{"formula": "monoclinic HfO₂", "sg": "P2₁/c", "case": "carbon–niobium defect pair (C_O–Nb_Hf), charge -2, spin 1/2, on the O site with 4 Hf at a mean 2.20 Å, about C1 symmetry, nucleus: Hf with 6 O at 2.08 to 2.29 Å and 1 C at 2.17 Å, 3.88 Å from the atom with the most spin", "xc": "HSE", "remark": "hardly checked against measurements for such a metal; the isotropic part lacks core polarization", "¹⁷⁷Hf isotropic hyperfine parameter a_iso [MHz]": 9.51, "¹⁷⁷Hf anisotropic hyperfine parameter b (A∥ = a + 2b) [MHz]": 0.66}